1. GaNi2La2 (110) in No. 65, 11.3 Å thick film: HSEsol+SOC density of states N(E) averaged over approximately EF ± 0.2 eV 0.502 states/eV per atom